Calculated properties

hybrid DFT (HSE06) predicts that interstitial H near the interface of SiO2 on relaxed Si0.5Ge0.5(001) (0.3 Å into the Si0.5Ge0.5 from interface 1, 2 Si neighbours at charge +1, 1 Si at charge -1) (remark: one site in one model; shallow levels aren't counted) has a stable defect charge at EF − EV = 0, with EV that of Si0.5Ge0.5 of 1 e and a stable charge q at the Si0.5Ge0.5 conduction-band edge Fermi level position of -1 e.